Simulation summary

r²SCAN predicts that an O atom (bonded to 4 In; 3.42 Å from the defect) at interstitial H (charge +1; as a hydroxyl; nearest metals In at 2.6 Å, In at 2.6 Å, In at 2.6 Å, In at 2.7 Å and In at 2.8 Å) in In2O3 with an amorphous structure (remark: such values missed their lab check; a learned potential made the glass) has a ¹⁷O quadrupole coupling constant (C_Q) of 1.27 MHz and an electric field gradient asymmetry parameter of 0.59.
HSE06 predicts that a complex of a tin substitutional on gallium and a fluorine substitutional on nitrogen (Sn(Ga)–F(N)) in GaN (energetically preferred configuration in each charge state) (remark: the pair may not be bound; not checked against measurements) has a min eig(Pij), elastic dipole tensor, q = +3, EF − E_VBM = 0 (positive for expansion) of 10.2 eV, an intermediate principal component of the defect elastic dipole in charge state +3, Fermi energy at the valence-band maximum, positive for a defect that expands the host of 22.9 eV and a maximum eigenvalue of the elastic dipole tensor Pij for q = +3 and EF = E_VBM (positive = expansive) of 22.9 eV.
r²SCAN predicts that S on C's site next to S on C's site in C in Fd-3m (in its lowest form at each charge) has a lowest principal value of the force dipole tensor at defect charge q = 0 (positive when it dilates the crystal) of 30.9 eV, a median of the three elastic dipole tensor eigenvalues for the defect with charge 0 (positive when the crystal tends to expand) of 30.9 eV and a largest principal value of the elastic dipole tensor in charge state 0 (positive for lattice expansion) of 73.2 eV.
harmonic transition-state theory on optB88-vdW//rev-vdW-DF2 gives the reaction Hf(NH)F2* → Hf(NH)F* + F* on Hf/N-terminated HfN(100) (remark: the same calculation in rev-vdW-DF2 missed its lab check on barriers) a log₁₀ of the forward rate constant kf (s⁻¹) at 200 °C of 3.2, a log₁₀ of the forward rate constant kf (s⁻¹) at 300 °C of 4.8, a log₁₀ of the forward rate constant kf (s⁻¹) at 400 °C of 5.9 and a log10 of the reverse rate constant in s⁻¹ at 300 °C, per site at unit coverages of 5.0.
CCSD(T)//ωB97X-D3(BJ) gives gaseous Si(CH2SiMe3)F3 (name: trifluoro(trimethylsilylmethyl)silane) (remark: not checked against measurements; the ion is at best metastable) a vertical detachment energy of the anion of 1.80 eV.
ωB97M-V//ωB97X-D3(BJ) gives the encounter complex of Ta(CH3)3Cl2 and SiF2 preceding the gas-phase insertion that yields Ta(SiClF2)(CH3)3Cl (singlet state) (remark: not checked against measurements) an enthalpy relative to the separated reactants at 298 K of -17.5 kJ/mol.
HSE06 predicts that substitutional In on an Si site near the amorphous SiO2/amorphous InGaZnO4 interface (d = 0.3 Å from interface 2 into a-SiO2, local coordination 4 × O) (remark: one site in one model; this method missed its lab check) has an E(0/-1) − EV, with EV of amorphous InGaZnO4 of 0.84 eV, a thermodynamic transition level (0/-1), energy below the conduction band minimum of amorphous InGaZnO4 of 1.79 eV, an E(0/-1) − EV, with EV of amorphous SiO2 of 1.97 eV and a thermodynamic transition level (0/-1), energy below the conduction band minimum of amorphous SiO2 of 5.50 eV.
transition-state theory on r²SCAN+rVV10 gives the ligand transfer F* + Ga(CH3)3 → CH3* + GaF(CH3)2, which hands CH3 to a top Sn atom (originally bonded to 6 F) on SnF4(001) facet (in-plane supercell area: 1.65 nm2) (remark: this method missed its lab check on barriers) a log10 r (r in s⁻¹ per free site) from the gas phase at 1 Torr, 150 °C of -0.2, a log10 r (r in s⁻¹ per free site) from the gas phase at 1 Torr, 250 °C of -0.3 and a log10 r (r in s⁻¹ per free site) from the gas phase at 1 Torr, 350 °C of -0.4.
harmonic transition-state theory on rev-vdW-DF2 predicts that decomposition of Si2H6* to SiH3SiH2* + H* on Ni/Si-terminated NiSi(111) preloaded with 1.9 (Cp)/nm² (periodic surface cell of 1.54 square nanometres) (remark: this method missed its lab check on clean surfaces' barriers; getting through the layer probably has a higher barrier) has a log₁₀ of the forward rate constant kf (s⁻¹) at 200 °C of 10.3, a log₁₀ of the forward rate constant kf (s⁻¹) at 300 °C of 10.5, a log₁₀ of the forward rate constant kf (s⁻¹) at 400 °C of 10.5, a log10 of the reverse rate constant in s⁻¹ at 300 °C, per site at unit coverages of 0.5 and a log10 of the reactive uptake coefficient at 300 °C, excluding site blocking by the layer of -0.7.
r²SCAN molecular dynamics predicts that one impact of a neutral 25 eV Xe atom on uncovered TiN(100) substrate (incident along the normal, aimed at a point 0.1 Å from the highest Ti atom, on a line that passes 0.10 Å from Ti 0.2 Å below the top and 0.10 Å from N 2.2 Å below the top, slab at 0 K) (remark: not checked against measurements; one trajectory, not a mean) has a kinetic energy of the scattered Xe of 7.29 eV, a Xe energy retention on reflection of 29.2 %, a final polar angle of the scattered Xe atom relative to the surface normal of 8 ° and a scattering angle of reflected Xe relative to the incident direction of 172 °.
LAK ΔSCF on r²SCAN geometries gives a Ga atom (with a share of the trapped electrons; neighbours O at 1.90, 1.93 and 1.94 Å; nearest metal Ga at 2.63 Å; 1.68 Å from the defect) at an O vacancy (charge 0; the missing O was bonded to 3 Ga; nearest metals Ga at 1.6 Å, Ga at 1.7 Å, Ga at 2.3 Å, Ga at 3.2 Å and Ga at 3.3 Å) in amorphous Ga-Zn-O with Ga:Zn = 5:1 (remark: not checked against measurements; a learned potential made the glass; includes a lasting rearrangement of the glass) a Ga 2p chemical shift in binding energy, referenced to the average of all Ga sites in the defect-free film of -0.25 eV.
r²SCAN predicts that a V_N–H complex near the Si3N4/polar Al0.25Ga0.75N interface (depth 1.4 Å in a-Si3N4 from interface 2 with the N face (000-1) of Al0.25Ga0.75N) (remark: one site in one model; the defect moves or rebonds away from this site; not checked against measurements) has a binding energy of H referenced to interstitial H (5.7 Å into the amorphous Si3N4), Fermi energy at the CBM of Al0.25Ga0.75N, positive = bound of -0.22 eV.